First-principles data

1. trigonal Co₈HfMg₃ [#156]: HSE06 hybrid DFT DOS near EF (about ±0.4 eV) 0.318 states/eV per atom, degree of spin polarisation around EF -4.81 %, maximum local spin moment 2.101 Bohr magnetons
2. Ni9AuBi2 [P4/mmm]: TM DOS near EF (about ±0.4 eV) 1.035 states/eV per atom, degree of spin polarisation around EF -24.73 %, maximum local spin moment 0.551 Bohr magnetons
3. orthorhombic Hf₂Ir₆NbSc₃ [#65]: r2SCAN meta-GGA DOS near EF (about ±0.4 eV) 0.621 states/eV per atom
4. Ag4Co3IrTe8 [R-3m]: DFT (PBEsol) DOS near EF (about ±0.4 eV) 0.420 states/eV per atom
5. orthorhombic CoSiTi [#62], uniaxial strain ∥ [100]: +2%: DFT (PBEsol) DOS near EF (about ±0.4 eV) 0.762 states/eV per atom, E(ε) − E(0) 3.389 meV/atom, σ_uniaxial (tensile > 0) 4.622 GPa
6. trigonal NbPt₂Se₆TaTe₂ [#156]: MS-PBEl DOS near EF (about ±0.4 eV) 0.330 states/eV per atom
7. LuScNb2Si2 [Pmma]: r2SCAN meta-GGA DOS near EF (about ±0.4 eV) 0.723 states/eV per atom
8. PdPtB [P2/m]: TM DOS near EF (about ±0.4 eV) 0.271 states/eV per atom